Simulation summary

compound; space group; system; functional; magnetic moment per atom [μB/atom]
Al6 Co5 Pd1; Cmmm, no. 65; +0.5% uniaxial strain along [010]; DFT (r2SCAN); 0.20
S3 Se1 V2; P3m1, no. 156; -; vdW-DF2; 0.31
Hf2 S1 Se7 V2; P3m1, no. 156; -; SOGGA; 0.14
Al4 Co10 Ni1 Pt1; Imm2, no. 44; -4.5% uniaxial strain along [100]; DFT-PBEsol; 0.80